Simulation summary

Within DFT (PBEsol), the (101) surface of RbAu4In2 (space group I4/mcm) (12.1 Å film) is found to have a mean nearest-neighbour (NN) spacing of 2.819 Å, a geometric slab thickness excluding atomic radii of 11.71 Å and a shortest interatomic distance of 2.711 Å. The (001) surface of Sn$_4$Pt (space group Ccce) (12.8 Å film) was studied in DFT (PBEsol), where its mean nearest-neighbour (NN) spacing equals 2.693 Å, its geometric slab thickness excluding atomic radii equals 11.64 Å and its shortest interatomic distance equals 2.627 Å. Within DFT (PBE), the (11-20) surface of theta-TaN (space group P-6m2) (7.4 Å film) is found to have a mean nearest-neighbour (NN) spacing of 2.151 Å, a geometric slab thickness excluding atomic radii of 5.717 Å and a shortest interatomic distance of 2.063 Å. The (110) surface of Ti2ZrCN2 (space group I4/mmm) (6.6 Å film) was studied in r2SCAN meta-GGA, where its mean nearest-neighbour (NN) spacing equals 2.097 Å, its geometric slab thickness excluding atomic radii equals 4.659 Å and its shortest interatomic distance equals 2.001 Å. Within DFT (PBEsol), the (0001) surface of TlMo$_3$Te$_3$ (space group P6$_3$/m) (9.1 Å film) is found to have a mean nearest-neighbour (NN) spacing of 2.763 Å, a geometric slab thickness excluding atomic radii of 7.029 Å and a shortest interatomic distance of 2.409 Å. Within DFT (PBEsol), the (110) surface of CoFe (space group Pm-3m) (11.9 Å film) is found to have a mean nearest-neighbour (NN) spacing of 2.390 Å, a geometric slab thickness excluding atomic radii of 9.971 Å and a shortest interatomic distance of 2.324 Å. Within r²SCAN+D3(BJ), a 2D slab of Sn$_3$S$_2$Se$_4$ (space group C2/m) (2 layers) is found to have a mean nearest-neighbour (NN) spacing of 2.633 Å, a vertical height h between the lowest and highest atoms of 9.362 Å and an average layer spacing d$_{avg}$ of 6.182 Å. Within DFT (PBEsol), the (001) surface of Ni$_5$Pd (space group P2/m) (6.1 Å film) is found to have a mean nearest-neighbour (NN) spacing of 2.467 Å, a geometric slab thickness excluding atomic radii of 4.147 Å and a shortest interatomic distance of 2.455 Å. Within rVV10, a 2D slab of SnPbSe$_2$Te (space group R3m) (3 layers) is found to have a mean nearest-neighbour (NN) spacing of 2.930 Å, a vertical height h between the lowest and highest atoms of 26.89 Å and an average layer spacing d$_{avg}$ of 9.829 Å. The (11$\bar{2}$0) surface of LiNbO3-type TaLiO$_3$ (7.7 Å film) was studied in DFT (PBEsol), where its mean nearest-neighbour (NN) spacing equals 1.904 Å, its geometric slab thickness excluding atomic radii equals 7.620 Å and its shortest interatomic distance equals 1.794 Å. Within DFT (PBEsol), the (100) surface of Co$_6$Ir (space group C2/m) (8.2 Å film) is found to have a mean nearest-neighbour (NN) spacing of 2.405 Å, a geometric slab thickness excluding atomic radii of 7.499 Å and a shortest interatomic distance of 2.356 Å. The (010) surface of IrTiSi$_2$ (space group P2$_1$/m) (6.0 Å film) was studied in DFT (PBEsol), where its mean nearest-neighbour (NN) spacing equals 2.405 Å, its geometric slab thickness excluding atomic radii equals 4.329 Å and its shortest interatomic distance equals 2.259 Å. The (010) surface of ordered In$_{0.5}$Ga$_{0.5}$N (space group R$\bar{3}$m) (4.8 Å film) was studied in DFT (PBE), where its mean nearest-neighbour (NN) spacing equals 2.156 Å, its geometric slab thickness excluding atomic radii equals 3.432 Å and its shortest interatomic distance equals 2.100 Å. The (010) surface of PdPtSi$_2$ (space group Pmn2$_1$) (11.1 Å film) was studied in r2SCAN meta-GGA, where its mean nearest-neighbour (NN) spacing equals 2.410 Å, its geometric slab thickness excluding atomic radii equals 10.07 Å and its shortest interatomic distance equals 2.373 Å. The (0001) surface of Pt$_2$Si$_3$ (space group P6$_3$/mmc) (6.0 Å film) was studied in DFT (PBE), where its mean nearest-neighbour (NN) spacing equals 2.423 Å, its geometric slab thickness excluding atomic radii equals 4.036 Å and its shortest interatomic distance equals 2.365 Å. Within DFT (PBEsol), a slab model of the (110) surface of TaC (about 8 Å thick, with Nb for the outermost Ta) is found to have a mean nearest-neighbour (NN) spacing of 2.139 Å, a vertical height h between the lowest and highest atoms of 6.289 Å and a nearest-neighbor distance between a substituted site and the rest of the film of 2.085 Å. Within DFT (PBE), the (11-20) surface of PtCu (space group P-6m2) (5.5 Å film) is found to have a mean nearest-neighbour (NN) spacing of 2.563 Å, a geometric slab thickness excluding atomic radii of 4.023 Å and a shortest interatomic distance of 2.528 Å. Within DFT (PBE), the (111) surface of YB$_6$ (space group Pm$\bar{3}$m) (4.7 Å film) is found to have a mean nearest-neighbour (NN) spacing of 1.791 Å, a geometric slab thickness excluding atomic radii of 3.144 Å and a shortest interatomic distance of 1.623 Å. Within DFT (PBE), the (110) surface of rock-salt CaO (13.7 Å film) is found to have a mean nearest-neighbour (NN) spacing of 2.320 Å, a geometric slab thickness excluding atomic radii of 11.73 Å and a shortest interatomic distance of 2.265 Å. Within DFT (PBEsol), the (100) surface of AlLaTe$_3$ (space group I$\bar{4}$m2) (6.6 Å film) is found to have a mean nearest-neighbour (NN) spacing of 2.748 Å, a geometric slab thickness excluding atomic radii of 6.953 Å and a shortest interatomic distance of 2.563 Å. The (0001) surface of Mo$_2$Nb (space group P$\bar{3}$m1) (14.0 Å film) was studied in DFT (PBE), where its mean nearest-neighbour (NN) spacing equals 2.669 Å, its geometric slab thickness excluding atomic radii equals 12.47 Å and its shortest interatomic distance equals 2.471 Å. Within DFT (PBE), the (010) surface of ordered NiGe$_{0.5}$Si$_{0.5}$ (space group Pmc2$_1$) (11.5 Å film) is found to have a mean nearest-neighbour (NN) spacing of 2.305 Å, a geometric slab thickness excluding atomic radii of 9.992 Å and a shortest interatomic distance of 2.229 Å. A 2D slab of WSSe (space group R3m) (4 layers) was studied in PBE+D3(BJ), where its mean nearest-neighbour (NN) spacing equals 2.454 Å, its vertical height h between the lowest and highest atoms equals 21.87 Å and its average layer spacing d$_{avg}$ equals 6.202 Å. The (0001) surface of CuAu$_2$ (space group P$\bar{3}$m1) (6.7 Å film) was studied in DFT (PBE), where its mean nearest-neighbour (NN) spacing equals 2.686 Å, its geometric slab thickness excluding atomic radii equals 4.191 Å and its shortest interatomic distance equals 2.686 Å. Within PBE+D3(BJ), a 2D slab of MoNbS$_4$ (space group Cm) (1 layer) is found to have a mean nearest-neighbour (NN) spacing of 2.422 Å, a vertical height h between the lowest and highest atoms of 3.135 Å, an a of 3.248 Å and a length of lattice vector b of 5.631 Å. Within DFT (PBEsol), the (010) surface of BiAgO$_2$ (space group C2/m) (7.1 Å film) is found to have a mean nearest-neighbour (NN) spacing of 2.055 Å, a geometric slab thickness excluding atomic radii of 5.349 Å and a shortest interatomic distance of 2.017 Å. Within DFT (PBE), the (11$\bar{2}$0) surface of CoIr (space group R$\bar{3}$m) (4.0 Å film) (remark: not the ground state) is found to have a mean nearest-neighbour (NN) spacing of 2.447 Å, a geometric slab thickness excluding atomic radii of 2.470 Å and a shortest interatomic distance of 2.331 Å. The (100) surface of GaIn$_2$P$_3$ (space group I$\bar{4}$m2) (4.1 Å film) was studied in DFT (PBE), where its mean nearest-neighbour (NN) spacing equals 2.423 Å, its geometric slab thickness excluding atomic radii equals 2.637 Å and its shortest interatomic distance equals 2.312 Å. The (110) surface of NaCl-type SnSe (10.6 Å film) was studied in DFT (PBEsol), where its mean nearest-neighbour (NN) spacing equals 2.858 Å, its geometric slab thickness excluding atomic radii equals 8.149 Å and its shortest interatomic distance equals 2.826 Å. The (10$\bar{1}$0) surface of wurtzite AlP (10.0 Å film) was studied in r2SCAN meta-GGA, where its mean nearest-neighbour (NN) spacing equals 2.315 Å, its geometric slab thickness excluding atomic radii equals 8.161 Å and its shortest interatomic distance equals 2.243 Å. Within DFT (PBEsol), the (11$\bar{2}$0) surface of GaInNAs (space group R3m) (3.6 Å film) is found to have a mean nearest-neighbour (NN) spacing of 2.087 Å, a geometric slab thickness excluding atomic radii of 2.975 Å and a shortest interatomic distance of 1.856 Å. Within DFT (PBEsol), the (11$\bar{2}$0) surface of PdFe (space group R$\bar{3}$m) (8.0 Å film) is found to have a mean nearest-neighbour (NN) spacing of 2.532 Å, a geometric slab thickness excluding atomic radii of 6.714 Å and a shortest interatomic distance of 2.418 Å.